Simulation summary

TaSbO4 [Pnna], conduction electrons by HSE06 + spin-orbit coupling → S at carrier concentration 1e+18 cm⁻³ and T = 900 K -776 μV K⁻¹, S at carrier concentration 1e+19 cm⁻³ and T = 900 K -578 μV K⁻¹, S at carrier concentration 1e+20 cm⁻³ and T = 900 K -380 μV K⁻¹, S at carrier concentration 1e+21 cm⁻³ and T = 900 K -188 μV K⁻¹
In4B6O15 [R3], electrons by HSE06 + spin-orbit coupling → S at carrier concentration 1e+18 cm⁻³ and T = 900 K -559 μV K⁻¹, S at carrier concentration 1e+19 cm⁻³ and T = 900 K -362 μV K⁻¹, S at carrier concentration 1e+20 cm⁻³ and T = 900 K -176 μV K⁻¹
InSbSe3 [Cmc21], holes by r2SCAN + spin-orbit coupling (remark: The undoped crystal's own electrons and holes change the coefficient by 10 μV/K or more up to 10¹⁸ per cm³ at 600 K and up to 10¹⁹ at 900 K, and the second set's often at heavier doping and lower temperature too. Those values, of which some even have their sign reversed, hang on the gap, and on giving electrons and holes the same relaxation time. r2SCAN usually makes a gap too narrow. HSE06 gives these bands a gap of 0.58 eV) → S at carrier concentration 1e+18 cm⁻³ and T = 900 K -4 μV K⁻¹, S at carrier concentration 1e+19 cm⁻³ and T = 900 K 244 μV K⁻¹, S at carrier concentration 1e+20 cm⁻³ and T = 900 K 266 μV K⁻¹, S at carrier concentration 1e+21 cm⁻³ and T = 900 K 102 μV K⁻¹
CrB-type zirconium monosilicide, valence-band holes by HSE06 + spin-orbit coupling → S at carrier concentration 1e+18 cm⁻³ and T = 900 K -30 μV K⁻¹, S at carrier concentration 1e+19 cm⁻³ and T = 900 K -30 μV K⁻¹, S at carrier concentration 1e+20 cm⁻³ and T = 900 K -30 μV K⁻¹, S at carrier concentration 1e+21 cm⁻³ and T = 900 K -28 μV K⁻¹
lutetium oxybromide [P4/nmm], conduction electrons by HSE06 + spin-orbit coupling → S at carrier concentration 1e+18 cm⁻³ and T = 900 K -588 μV K⁻¹, S at carrier concentration 1e+19 cm⁻³ and T = 900 K -390 μV K⁻¹, S at carrier concentration 1e+20 cm⁻³ and T = 900 K -206 μV K⁻¹, S at carrier concentration 1e+21 cm⁻³ and T = 900 K -88 μV K⁻¹
lithium tellurite [C2/c], conduction electrons by r2SCAN + spin-orbit coupling → S at carrier concentration 1e+18 cm⁻³ and T = 900 K -721 μV K⁻¹, S at carrier concentration 1e+19 cm⁻³ and T = 900 K -522 μV K⁻¹, S at carrier concentration 1e+20 cm⁻³ and T = 900 K -324 μV K⁻¹, S at carrier concentration 1e+21 cm⁻³ and T = 900 K -129 μV K⁻¹
ordered MgSe0.75S0.25 [Pm-3m], conduction electrons by r2SCAN + spin-orbit coupling → S at carrier concentration 1e+18 cm⁻³ and T = 900 K -549 μV K⁻¹, S at carrier concentration 1e+19 cm⁻³ and T = 900 K -355 μV K⁻¹, S at carrier concentration 1e+20 cm⁻³ and T = 900 K -187 μV K⁻¹
Cu2P7 [C2/m], conduction electrons by HSE06 + spin-orbit coupling → S at carrier concentration 1e+18 cm⁻³ and T = 900 K -654 μV K⁻¹, S at carrier concentration 1e+19 cm⁻³ and T = 900 K -458 μV K⁻¹, S at carrier concentration 1e+20 cm⁻³ and T = 900 K -265 μV K⁻¹, S at carrier concentration 1e+21 cm⁻³ and T = 900 K -100 μV K⁻¹
hafnia [Pbca], conduction electrons by HSE06 + spin-orbit coupling → S at carrier concentration 1e+18 cm⁻³ and T = 900 K -706 μV K⁻¹, S at carrier concentration 1e+19 cm⁻³ and T = 900 K -508 μV K⁻¹, S at carrier concentration 1e+20 cm⁻³ and T = 900 K -313 μV K⁻¹, S at carrier concentration 1e+21 cm⁻³ and T = 900 K -140 μV K⁻¹
La3InO6 [Cmc2_1], conduction electrons by r2SCAN + spin-orbit coupling → S at carrier concentration 1e+18 cm⁻³ and T = 900 K -568 μV K⁻¹, S at carrier concentration 1e+19 cm⁻³ and T = 900 K -371 μV K⁻¹, S at carrier concentration 1e+20 cm⁻³ and T = 900 K -184 μV K⁻¹, S at carrier concentration 1e+21 cm⁻³ and T = 900 K -47 μV K⁻¹
Sr2AlSiP [P2_1/m], conduction electrons by r2SCAN + spin-orbit coupling (remark: The undoped crystal's own electrons and holes change the coefficient by 10 μV/K or more up to 10¹⁹ per cm³ at 600 K and up to 10²⁰ at 900 K, and the second set's often at heavier doping and lower temperature too. Those values, of which some even have their sign reversed, hang on the gap, and on giving electrons and holes the same relaxation time. r2SCAN usually makes a gap too narrow. HSE06 gives these bands a gap of 0.73 eV) → S at carrier concentration 1e+18 cm⁻³ and T = 900 K 37 μV K⁻¹, S at carrier concentration 1e+19 cm⁻³ and T = 900 K -135 μV K⁻¹, S at carrier concentration 1e+20 cm⁻³ and T = 900 K -277 μV K⁻¹, S at carrier concentration 1e+21 cm⁻³ and T = 900 K -107 μV K⁻¹
Si(CN2)2 [Pn-3m], holes by HSE06 + spin-orbit coupling → S at carrier concentration 1e+18 cm⁻³ and T = 900 K 802 μV K⁻¹, S at carrier concentration 1e+19 cm⁻³ and T = 900 K 603 μV K⁻¹, S at carrier concentration 1e+20 cm⁻³ and T = 900 K 405 μV K⁻¹, S at carrier concentration 1e+21 cm⁻³ and T = 900 K 206 μV K⁻¹